Q: What does rev-vdW-DF2//r2SCAN+rVV10 give for the etch step (*O)SiF3 + H2(g) → *OH + SiHF3(g) (H2 breaking the last Si-O back bond; once the site has reacted with 1 HF) on SiO2(0001) (α-quartz, 9.7 geminal SiOH/nm²) (1.44 nm² slab model) (remark: r2SCAN+rVV10 missed its lab check on barriers)?
A: The activation energy from the adsorbed state is 2.10 eV, the TS energy relative to isolated reactants is 2.01 eV and the ΔE‡_rev (adsorbed products → TS) is 1.46 eV.

Task: estimate the r2SCAN+rVV10 result for the reaction O-H* + Hf(MeCp)2Me(OMe) → O-Hf(MeCp)2Me* + MeOH (Hf(MeCp)2Me(OMe) = methoxo(methyl)bis(methylcyclopentadienyl)hafnium) on amorphous Al2O3 with 7.2 OH per 100 Å² of surface (slab cell with a surface area of 2.22 nm²) (remark: this method missed its lab check on barriers; a lower path may exist; includes a rearrangement of the surface; one patch of a glass that a learned potential made; the slab has a lower form).
Answer: activation barrier from the adsorbed state 0.76 eV

Q: What does r2SCAN+rVV10 give for the etch step (*Si)2(*SiH)SiH + HF(g) + H2O(g) → (*Si)2(*SiH)SiF + H2(g) + H2O(g) (HF replacing H, with H2O as the proton's relay) on H-terminated Si(100)-(2×1), one H per dimer atom (A = 1.18 nm² per surface cell) (remark: this method missed its lab check on barriers)?
A: The activation energy from the adsorbed state is 1.09 eV, the transition state energy with respect to the separated reactants is 0.32 eV, the barrier for the reverse step, starting from the adsorbed products is 1.73 eV and the effective activation energy E_a,eff (largest uphill climb from any state to a later one, desorption included) is 1.09 eV.

Q: What does optB88-vdW//r2SCAN+rVV10 give for the reaction MoO2(acac)2 → C10H13MoO6* + H* (by C-H scission; MoO2(acac)2 = bis(acetylacetonato)dioxomolybdenum) on bare tungsten(110) (slab cell with a surface area of 1.48 nm²) (remark: r2SCAN+rVV10 missed its lab check on barriers; other bonds change too; the adsorbed molecule has a nearly broken bond)?
A: The activation barrier from the adsorbed state is 0.06 eV.

Q: What does ωB97M-V//r2SCAN+rVV10 with a CCSD(T) cluster correction give for the reaction SiH4(g) + H* → SiH3* + H2(g) (exchange with a surface group; the two bonds swap partners) at a surface Ge atom next to Si on H-covered Si(001)-2×1 (2.36 nm² cell) (remark: not checked against measurements)?
A: The activation energy from the adsorbed state is 2.74 eV, the E_TS relative to separated reactants is 2.48 eV, the ΔE‡_rev (adsorbed products) is 2.81 eV and the maximum uphill energy along the full pathway through desorption, from any state to any later one is 2.74 eV.

Q: What does ωB97M-V//r2SCAN+rVV10 give for the reaction O-H* + MoOF4 → O-MoOF3* + HF on amorphous WO3, OH coverage 4.1 nm⁻² (native WOx model) (slab cell with a surface area of 1.46 nm²) (remark: r2SCAN+rVV10 missed its lab check on barriers; an unconfirmed saddle; one patch of a glass that a learned potential made)?
A: The activation barrier from the adsorbed state is 0.53 eV and the E_TS relative to the separated reactants is -0.51 eV.

Task: estimate the optB88-vdW//r2SCAN+rVV10 result for the reaction aniline → NHPh* + H* (by N-H scission) on bare ruthenium(0001) (slab cell with a surface area of 1.01 nm²) (remark: r2SCAN+rVV10 missed its lab check on barriers).
Answer: activation barrier from the adsorbed state 0.94 eV and E_TS relative to the separated reactants -1.80 eV

Q: What does rev-vdW-DF2//r2SCAN+rVV10 give for the etch step COF2(g) → COF (on 1 Ga and 1 O) + F (on 2 Zn) (COF2 breaking its C-F bond) on amorphous-phase InGaZnO4 with a clean, unfunctionalized surface (1.16 nm² slab model) (remark: not checked against measurements; a higher saddle may lie on the way; one patch of a glass that a learned potential made; the path starts from an adduct; the saddle covers only a later part of the step)?
A: The activation energy from the adsorbed state is 0.26 eV, the TS energy relative to isolated reactants is -0.75 eV and the largest energy rise from any state to a later one on the reaction profile (overall barrier) is 0.26 eV.

Q: What does HSE06-D3(BJ)//r2SCAN+rVV10 give for the reaction Hf(OtBu)4 → Hf(OtBu)3* + OtBu* (Hf(OtBu)4 = tetrakis(tert-butoxo)hafnium) on amorphous HfO2 with 6.7 OH per nm² (2.39 nm² cell) (remark: r2SCAN+rVV10 missed its lab check on barriers; a higher saddle may lie on the way; an approximate top, which may be no true saddle; one patch of a glass that a learned potential made)?
A: The activation barrier from the adsorbed state is 0.95 eV and the E_TS relative to the separated reactants is -1.57 eV.

Task: estimate the r2SCAN+rVV10 result for the etch step *MoF3 + *F → MoF4(g) (the Mo is an adatom, and takes F from the terrace) on (110) surface of molybdenum carrying 0.9 F per nm² on the terrace (A = 1.12 nm² per surface cell) (remark: not checked against measurements; a structure isn't fully relaxed; the path was followed in a higher electronic state).
Answer: activation energy 0.47 eV and barrier for the reverse step, starting from the adsorbed products 0.45 eV

Q: What does ωB97M-V//r2SCAN+rVV10 give for the reaction O-H* + O-ZnEt* → (O)2Zn* + C2H6 (later ligand exchange; following O-H* + ZnEt2 → O-ZnEt* + C2H6; the grafted Zn is bonded to one O and one OH of the surface) on bixbyite In2O3(111) with a bridging hydroxyl coverage of 3.4 OH/nm² (lateral cell area of 1.78 nm²) (remark: r2SCAN+rVV10 missed its lab check on barriers; may be largely strain; the saddle covers only part of the step)?
A: The activation energy is 1.76 eV and the ΔE‡_rev (adsorbed products) is 0.65 eV.

Task: estimate the HSE06-D3(BJ)//r2SCAN+rVV10 with a CCSD(T) cluster correction result for the etch step (*Ge)2(*GeH)GeH + HBr(g) → (*Ge)2(*GeH)GeBr + H2(g) (HBr replacing H) on Ge(100)-(2×1):H with one H per dimer atom (1.28 nm² slab model) (remark: r2SCAN+rVV10 missed its lab check on barriers; a lower path may exist).
Answer: activation energy from the adsorbed state 1.39 eV, TS energy relative to isolated reactants 1.15 eV, ΔE‡_rev (adsorbed products → TS) 2.05 eV and largest forward energy span between any two states of the reaction profile, including desorption 1.39 eV

Task: estimate the r2SCAN+rVV10 result for the reaction N-H* + Ru(EtCp)2 → N-Ru(EtCp)* + EtCpH (Ru(EtCp)2 = bis(ethylcyclopentadienyl)ruthenium) on TiN(111) surface with 1 ML of NH at the lattice positions of the next N layer (slab cell with a surface area of 0.93 nm²) (remark: this method missed its lab check on barriers; a structure isn't fully relaxed; crowded by its periodic images; the path was followed in a higher electronic state).
Answer: activation barrier from the adsorbed state 3.22 eV and E_TS relative to the separated reactants 2.21 eV

Q: What does r2SCAN+rVV10 give for the reaction O-H* + (O)2Zr(NMe2)2* → (O)3Zr(NMe2)* + HNMe2 (later ligand exchange; following O-H* + Zr(NMe2)4 → O-Zr(NMe2)3* + HNMe2 and then O-H* + O-Zr(NMe2)3* → (O)2Zr(NMe2)2* + HNMe2; the grafted Zr is bonded to four O of the surface) on hydroxylated m-ZrO2(-111) (4.5 bridging OH nm⁻²) (lateral cell area of 1.33 nm²) (remark: this method missed its lab check on barriers; may be largely strain)?
A: The activation barrier relative to an intermediate is 0.72 eV, the ΔE‡_rev (adsorbed products) is 0.58 eV and the maximum uphill energy along the full pathway through desorption, from any state to any later one is 1.79 eV.

Task: estimate the RPBE//r2SCAN+rVV10 result for the reaction SiCl2(g) + H* → SiHCl2* (insertion in a surface bond) at a surface Si atom on hydrogen-covered 4H-SiC(0001) (lateral cell area of 0.98 nm²) (remark: not checked against measurements).
Answer: activation energy from the adsorbed state 1.01 eV, E_TS relative to separated reactants 1.18 eV, energy barrier of the reverse step 1.59 eV and maximum uphill energy along the reaction pathway, from any state to any later one 1.18 eV

Task: estimate the optB88-vdW//r2SCAN+rVV10 result for the reaction C2H5O* → C2H4O + H* at a full inhibitor layer of ethanol (bound by EtOH → C2H5O* + ½ H2; 4.2 per nm²) on bare Pt(111) (1.67 nm² cell) (remark: r2SCAN+rVV10 missed its lab check on layers' densities and losses; other bonds change too).
Answer: activation barrier 0.93 eV, reaction energy with products adsorbed 0.79 eV, E_rxn, separated final state 1.61 eV and desorption energy of the gaseous by-product 0.82 eV

Q: What does rev-vdW-DF2//r2SCAN+rVV10 give for the reaction GaCH3(g) + H* → GaH(CH3)* (insertion in a surface bond) at a surface P atom on H-covered InP(001)-2×2 (dimers with one H each, 1.39 nm² simulation cell) (remark: not checked against measurements)?
A: The activation energy from the adsorbed state is 0.37 eV, the E_TS relative to separated reactants is -0.29 eV and the energy barrier of the reverse step is 1.12 eV.

Q: What does optB88-vdW//r2SCAN+rVV10 give for the reaction NH2* + Hthd → thd* + NH3 (Hthd = 2,2,6,6-tetramethyl-3,5-heptanedione (enol)) on amorphous Si3N4 with 4.3 NH2 and 4.3 NH per nm² (2.33 nm² cell) (remark: r2SCAN+rVV10 missed its lab check on barriers; a higher saddle may lie on the way; its edge-sharing tetrahedra may be unusually reactive; one patch of a glass that a learned potential made; the slab has a lower form)?
A: The activation barrier from the adsorbed state is 1.00 eV and the E_TS relative to the separated reactants is -0.03 eV.

Q: What does optB88-vdW//r2SCAN+rVV10 give for the reaction AcOH → C2H3O2* + H* (AcOH = acetic acid) on AlN(0001), with NH2 on three in four of the top Al atoms and NH3 on the rest (1.00 nm² cell) (remark: r2SCAN+rVV10 missed its lab check on barriers; the polar slab has an unscreened field)?
A: The activation barrier from the adsorbed state is 0.01 eV and the E_TS relative to the separated reactants is -0.60 eV.